1. wurtzite-stannite Cu2HgGeS4 (Pmn21), Ga substituting for Ge, 1 in 4: r²SCAN+SOC substitution energy E_sub -0.9 eV
2. Pb3O4 (Pbam), Br substituting for Pb (site 2 of 2), 1 in 12: r²SCAN substitution energy E_sub 3.7 eV